According to optB88-vdW//rev-vdW-DF2, CH3F adsorbate on Ru/Si-terminated RuSi(110) in the CsCl structure (remark: the same calculation in rev-vdW-DF2 missed its lab check) has an adsorption energy E_ads (negative = bound) of -0.26 eV and a formation energy referenced to gas-phase CH4, HF and H2 of 0.81 eV.
According to HSE06-D3//r²SCAN+rVV10, HCl on alpha-cristobalite SiO2(101) bearing 4.9 surface Si-CH3 groups per nm² (molecular adsorption, coverage 0.61 nm⁻²) (remark: not checked against measurements) has an adsorption energy (negative if bound) of -0.34 eV.
At the r²SCAN+rVV10 level, pyridine adsorbed on a free monolayer of WS2 (molecular adsorption, coverage 0.72 nm⁻²) (remark: not checked against measurements) shows an adsorption energy (negative if bound) of -0.47 eV.
According to RPBE, C2H2 adsorbed on Ir(111), with a quarter layer of O in fcc hollows (2×2) (coverage 0.98 per nm², intact) (remark: not checked against measurements; a bond of the surface opens) has an adsorption energy (negative if bound) of -2.32 eV.
According to RPBE-D3//r²SCAN+rVV10, pyrrole adsorbed on fluorinated monoclinic HfO2(-111), with 18.3 F per nm² (molecular adsorption, coverage 0.76 nm⁻²) (remark: not checked against measurements; the surface is metastable, as it has a lower form; a bond of the surface opens) has an adsorption energy (negative if bound) of -0.54 eV.
According to vdW-DF2, CH3Cl/Cu(111), clean surface (molecular adsorption, coverage 1.14 nm⁻²) (remark: the same calculation in r2SCAN+rVV10 missed its lab check) has an adsorption energy (negative if bound) of -0.26 eV.
At the RPBE//rev-vdW-DF2 level, N2 on NH-precovered Ru(0001) (5.9 NH/nm²) (in-plane cell area 1.02 nm²) (remark: the same calculation in rev-vdW-DF2 missed its lab check on clean surfaces) shows an adsorption energy E_ads (negative = bound) of -0.27 eV and a shift in adsorption energy vs. the clean surface (positive if weaker) of 0.04 eV.
According to rev-vdW-DF2//r²SCAN+rVV10, SiCl4 adsorbed on hydroxylated monoclinic ZrO2(001), with 7.5 bridging OH per nm² (coverage 0.93 per nm², intact) (remark: not checked against measurements) has an adsorption energy (negative if bound) of -1.34 eV.
At the r²SCAN+rVV10 level, SiCl4 adsorbed at the bare (110) facet of NiAl (molecular adsorption, coverage 1.08 nm⁻²) (remark: this method missed its lab check; at best metastable, as a reacted form is lower in r2SCAN+rVV10) shows an adsorption energy (negative if bound) of -0.37 eV.
At the r²SCAN+rVV10 level, TiF4/Rh(111), clean surface (molecular adsorption, coverage 1.01 nm⁻²) (remark: this method missed its lab check) shows an adsorption energy (negative if bound) of -0.92 eV.
At the rev-vdW-DF2//r²SCAN+rVV10 level, NH2 adsorbed on Si(100)-(2×1), with one NH2 and one H on each dimer, and every NH2 on the same side of the row (molecular adsorption, coverage 0.85 nm⁻²) (remark: not checked against measurements; at best metastable, as a reacted form is lower in r2SCAN+rVV10; a bond of the surface opens) shows an adsorption energy (negative if bound) of -1.90 eV.
At the vdW-DF2 level, 1,3-dimethylimidazol-2-ylidene adsorbed on bare W(110) (coverage 0.88 per nm², intact) (remark: the same calculation in r2SCAN+rVV10 missed its lab check) shows an adsorption energy (negative if bound) of -2.02 eV.
At the vdW-DF2 level, (2,4-dimethylpentadienyl)(ethylcyclopentadienyl)ruthenium adsorbed on bare TiN(100) (molecular adsorption, coverage 0.86 nm⁻²) (remark: the same calculation in r2SCAN+rVV10 missed its lab check) shows an adsorption energy (negative if bound) of -0.74 eV.
At the ωB97M-V//r²SCAN+rVV10 level, AlEt3 adsorbed on fluorinated α-Al2O3(0001), with 15.3 bridging F per nm² (molecular adsorption, coverage 0.73 nm⁻²) (remark: not checked against measurements; counts from the monomer, though the vapour can be largely dimers) shows an adsorption energy (negative if bound) of -0.63 eV.
At the r²SCAN+rVV10 level, W(NtBu)2(NMe2)2 adsorbed on a free monolayer of MoS2 (molecular adsorption, coverage 0.72 nm⁻²) (remark: not checked against measurements) shows an adsorption energy (negative if bound) of -0.84 eV.
According to HSE06-D3//r²SCAN+rVV10, GeH4 on fluorinated β-Ga2O3(010) (2.9 terminal F and 8.7 bridging F per nm²) (molecular adsorption, coverage 0.73 nm⁻²) (remark: not checked against measurements; the surface is metastable, as it has a lower form) has an adsorption energy (negative if bound) of -0.65 eV.